Computed values

- La₇Ga₃N₂ [Cmmm, #65]: r²SCAN density of states at the Fermi level 0.69 per eV per atom
- MgMnPt₄Al₂ [R3̄m, #166]: r²SCAN density of states at the Fermi level 0.40 per eV per atom